| Crystal | Space group | Functional | Result |
|---|---|---|---|
| HfNa2SeS2 | #12 | DFT (r2SCAN) | electron effective mass me* at 3° from a 0.55 m_0; electron effective mass in a direction tilted 3 degrees from the perpendicular to the ab plane 1.4 m_0; electron effective mass along b 2.4 m_0 |
| HgSrBaAs2 | #36 | r²SCAN+rVV10 | electron effective mass me* along the c direction 0.14 m_0; electron effective mass along b 0.15 m_0; me*[100] 0.17 m_0 |